Computed values

Within DD-PBE0 on HSE06 geometries, yttrium on the zirconium site in monoclinic zirconia (#14) (charge +1, spin 1, about C1 symmetry, nucleus: O with 2 Zr at 2.01 to 2.14 Å and 1 Y at 2.17 Å, 2.83 Å from the atom with the most spin) (remark: a lower, rearranged state exists) is found to have a ¹⁷O isotropic hyperfine coupling constant of -3.47 MHz, an anisotropic ¹⁷O hyperfine coupling constant b (A∥ = a + 2b) of -3.17 MHz, a ¹⁷O quadrupole coupling constant of -0.80 MHz and a net unpaired spin inside the atomic Voronoi polyhedron of 0.040 electrons.
In on Hf's site next to interstitial Cu in monoclinic HfO2 (P21/c) (charge +1, spin 1/2, about C1 symmetry, nucleus: O with 1 Cu at 1.91 Å, 2 Hf at 2.09 to 2.18 Å and 1 In at 2.24 Å, 1.91 Å from the atom with the most spin) was studied in HSE06, where its ¹⁷O isotropic hyperfine coupling constant equals -42.3 MHz, its anisotropic ¹⁷O hyperfine coupling constant b (A∥ = a + 2b) equals -15.2 MHz, its ¹⁷O quadrupole coupling constant equals -3.13 MHz, its quadrupole asymmetry parameter equals 0.89, its net unpaired spin inside the atomic Voronoi polyhedron equals 0.084 electrons and its atomic s spin population ρ_s (PAW sphere) equals 0.005 electrons.
Within HSE06, the nitrogen-strontium pair (N_{O}–Sr_{Hf}) in ordered Hf0.5Zr0.5O2 (#7) (polar orthorhombic phase, Hf and Zr in alternate (001) planes, charge 0, spin 1/2, on the O site with 2 Hf and 1 Zr at a mean 2.11 Å, about C1 symmetry, nucleus: O with 1 N at 1.38 Å, 2 Zr at 2.26 to 2.35 Å and 2 Hf at 2.37 to 2.64 Å, 1.38 Å from the atom with the most spin) is found to have a ¹⁷O isotropic hyperfine coupling constant of -15.0 MHz, an anisotropic ¹⁷O hyperfine coupling constant b (A∥ = a + 2b) of -27.5 MHz, a ¹⁷O quadrupole coupling constant of -11.5 MHz, a quadrupole asymmetry parameter of 0.47, a net unpaired spin inside the atomic Voronoi polyhedron of 0.150 electrons and an atomic s spin population ρ_s (PAW sphere) of 0.002 electrons.
The carbon-zinc pair (C_{O}–Zn_{Al}) in α-alumina (charge 0, spin 1/2, about C1 symmetry, nucleus: O with 3 Al at 1.82 to 2.03 Å and 1 Zn at 2.11 Å, 2.55 Å from the atom with the most spin) was studied in HSE06 (remark: this charge is never the stable one), where its ¹⁷O isotropic hyperfine coupling constant equals -35.0 MHz, its anisotropic ¹⁷O hyperfine coupling constant b (A∥ = a + 2b) equals -11.4 MHz, its ¹⁷O quadrupole coupling constant equals 1.80 MHz, its quadrupole asymmetry parameter equals 0.09, its net unpaired spin inside the atomic Voronoi polyhedron equals 0.068 electrons and its atomic s spin population ρ_s (PAW sphere) equals 0.004 electrons.
C on N's site next to N on O's site in Si2N2O (Cmc21) (charge +1, spin 1/2, about C1 symmetry, nucleus: O with 2 Si at 1.61 to 1.62 Å, 4.95 Å from the atom with the most spin) was studied in PBEsol on HSE06 geometries, where its ¹⁷O isotropic hyperfine coupling constant equals -1.91 MHz, its anisotropic ¹⁷O hyperfine coupling constant b (A∥ = a + 2b) equals -0.28 MHz, its ¹⁷O quadrupole coupling constant equals -4.99 MHz and its net unpaired spin inside the atomic Voronoi polyhedron equals 0.002 electrons.
Within DD-PBE0 on HSE06 geometries, In on Ga's site next to a vacancy of O in beta-Ga2O3 (C2/m) (charge +1, spin 1/2, on the Ga site with 4 O at a mean 1.84 Å and the O site with 3 Ga at a mean 1.91 Å, about Cs symmetry, nucleus: O with 3 Ga at 1.84 to 1.97 Å, 3.05 Å from the atom with the most spin, mean of 2 alike) (remark: this charge is never the stable one) is found to have a ¹⁷O isotropic hyperfine coupling constant of -16.4 MHz, an anisotropic ¹⁷O hyperfine coupling constant b (A∥ = a + 2b) of -3.49 MHz, a ¹⁷O quadrupole coupling constant of 4.22 MHz and a net unpaired spin inside the atomic Voronoi polyhedron of 0.029 electrons.
Zr on Si's site next to interstitial Li in alpha-quartz SiO2 (P3221) (charge 0, spin 1/2, about C2 symmetry, nucleus: O with 1 Si at 1.59 Å and 1 Zr at 1.95 Å, 1.95 Å from the atom with the most spin, mean of 2 alike) was studied in r²SCAN on HSE06 geometries (remark: in a test radical the isotropic part was over 25% off the all-electron value), where its ¹⁷O isotropic hyperfine coupling constant equals 2.93 MHz and its anisotropic ¹⁷O hyperfine coupling constant b (A∥ = a + 2b) equals -1.47 MHz.
Within HSE06, Ge on Y's site next to a vacancy of Y in cubic Y2O3 (Ia-3) (charge -1, spin 1/2, on the Y site with 6 O at a mean 2.28 Å and the Y site with 6 O at a mean 2.28 Å, about C1 symmetry, nucleus: O with 1 Ge at 1.81 Å and 3 Y at 2.49 to 2.67 Å, 2.68 Å from the atom with the most spin) (remark: this charge is never the stable one) is found to have a ¹⁷O isotropic hyperfine coupling constant of -11.2 MHz, an anisotropic ¹⁷O hyperfine coupling constant b (A∥ = a + 2b) of -10.6 MHz, a ¹⁷O quadrupole coupling constant of -6.51 MHz, a quadrupole asymmetry parameter of 0.11, a net unpaired spin inside the atomic Voronoi polyhedron of 0.058 electrons and an atomic s spin population ρ_s (PAW sphere) of 0.002 electrons.
Na on Mg's site next to Ti on Mg's site in MgO (Fm-3m) (charge -1, spin 1, about C2v symmetry, nucleus: O with 6 Mg at 2.10 to 2.11 Å, 4.72 Å from the atom with the most spin, mean of 4 alike) was studied in DD-PBE0 on HSE06 geometries, where its ¹⁷O isotropic hyperfine coupling constant equals -0.29 MHz, its anisotropic ¹⁷O hyperfine coupling constant b (A∥ = a + 2b) equals -0.12 MHz, its ¹⁷O quadrupole coupling constant equals 0.08 MHz and its net unpaired spin inside the atomic Voronoi polyhedron equals 0.001 electrons.
Within HSE06, F on O's site next to Si on Hf's site in HfSiO4 (I41/amd) (charge 0, spin 1/2, about C1 symmetry, nucleus: O with 2 Si at 1.67 to 1.75 Å and 1 Hf at 2.25 Å, 1.75 Å from the atom with the most spin) is found to have a ¹⁷O isotropic hyperfine coupling constant of -19.5 MHz, an anisotropic ¹⁷O hyperfine coupling constant b (A∥ = a + 2b) of -6.17 MHz, a ¹⁷O quadrupole coupling constant of 4.50 MHz, a quadrupole asymmetry parameter of 0.56, a net unpaired spin inside the atomic Voronoi polyhedron of 0.033 electrons and an atomic s spin population ρ_s (PAW sphere) of 0.002 electrons.
Antimony on the lanthanum site in A-type lanthanum oxide (charge -1, spin 1/2, about Cs symmetry, nucleus: O with 5 La at 2.43 to 2.82 Å, 2.8 Å from the atom with the most spin) was studied in PBEsol on HSE06 geometries (remark: this charge is never the stable one), where its ¹⁷O isotropic hyperfine coupling constant equals -15.9 MHz, its anisotropic ¹⁷O hyperfine coupling constant b (A∥ = a + 2b) equals -6.77 MHz and its net unpaired spin inside the atomic Voronoi polyhedron equals 0.064 electrons.
Within DD-PBE0 on HSE06 geometries, N on O's site next to S on O's site in wurtzite ZnO (P63mc) (charge 0, spin 1/2, about Cs symmetry, nucleus: O with 4 Zn at 1.96 to 1.98 Å, 6.26 Å from the atom with the most spin, mean of 2 alike) is found to have a ¹⁷O isotropic hyperfine coupling constant of -2.08 MHz, an anisotropic ¹⁷O hyperfine coupling constant b (A∥ = a + 2b) of -1.19 MHz, a ¹⁷O quadrupole coupling constant of -0.72 MHz and a net unpaired spin inside the atomic Voronoi polyhedron of 0.007 electrons.
C on O's site in rutile SnO2 (P42/mnm) (charge +3, spin 1/2, about C1 symmetry, nucleus: O with 1 C at 1.38 Å and 2 Sn at 2.25 to 2.29 Å, 1.38 Å from the atom with the most spin) was studied in r²SCAN on HSE06 geometries (remark: this charge is never the stable one; a lower, rearranged state exists; in a test radical the isotropic part was over 25% off the all-electron value), where its ¹⁷O isotropic hyperfine coupling constant equals -9.83 MHz and its anisotropic ¹⁷O hyperfine coupling constant b (A∥ = a + 2b) equals -7.56 MHz.
Within r²SCAN on HSE06 geometries, technetium on the titanium site in tetragonal strontium titanate (charge +2, spin 1/2, about C1 symmetry, nucleus: O with 1 Tc at 1.87 Å, 1 Ti at 2.13 Å and 2 Sr at 2.73 to 2.75 Å, 1.87 Å from the atom with the most spin) (remark: some of the distortion may be the host's own; in a test radical the isotropic part was over 25% off the all-electron value) is found to have a ¹⁷O isotropic hyperfine coupling constant of -11.4 MHz and an anisotropic ¹⁷O hyperfine coupling constant b (A∥ = a + 2b) of -16.1 MHz.
Within HSE06, the fluorine-lanthanum pair (F_{O}–La_{Zr}) in zircon-type ZrSiO4 (charge +1, spin 1/2, about C1 symmetry, nucleus: O with 1 Si at 1.65 Å and 1 Zr at 2.11 Å, with the most spin) (remark: the defect's images may have set the spin's place) is found to have a ¹⁷O isotropic hyperfine coupling constant of -58.4 MHz, an anisotropic ¹⁷O hyperfine coupling constant b (A∥ = a + 2b) of -89.8 MHz, a ¹⁷O quadrupole coupling constant of -9.11 MHz, a quadrupole asymmetry parameter of 0.79, a net unpaired spin inside the atomic Voronoi polyhedron of 0.550 electrons and an atomic s spin population ρ_s (PAW sphere) of 0.011 electrons.